A (010) film of IrPt (about 8 Å thick) was studied in GGA-PBEsol, where its near-Fermi-level density of states (DOS, window half-width ≈ 0.2 eV) equals 1.358 states/eV per atom.

The (11-20) surface of Pd2AuSn2 (space group P3m1) (8.9 Å film) was studied in GGA-PBEsol (remark: doubtful), where its near-Fermi-level density of states (DOS, window half-width ≈ 0.2 eV) equals 0.450 states/eV per atom.